Calculated properties

Q: What does CHGNet 0.3.0+D3(BJ) (machine-learned potential) give for the (100) face of monoclinic LuTiO3Cl in C2/m (9.5 Å film)?
A: The surface energy σ is 1.06 J m⁻².